DFT results

We ran PBEsol on HSE06 geometries on a defect pair of Hf-site La and Hf-site Ta in polar orthorhombic hafnium oxide (No. 29) (charge -1, spin 1/2, about C1 symmetry) (remark: the electron may be partly the host's own) and found that its net spin on all the Hf atoms is 0.12 electrons, its net spin on all the La atoms is 0.03 electrons, its net spin on all the O atoms is 0.29 electrons and its net spin on all the Ta atoms is 0.56 electrons.